1. bare Ta(110), W atom (in Cl3W; bonded to 3 Cl, and to 4 Ta of the surface) of the adsorbed product of the step WCl4* → WCl3* + Cl* (earlier: WCl5 dissociates at its bond to Cl), coverage 0.81 per nm²: RPBE ΔSCF on r²SCAN+rVV10 geometries (remark: its lab check passed, but had no case like this; its calibration, in a metal, may not carry over; the product may have lower forms; less sure for a transition metal in a compound) W 4f7/2 binding energy (referenced to the Fermi level, calibrated to one measured line) 30.85 eV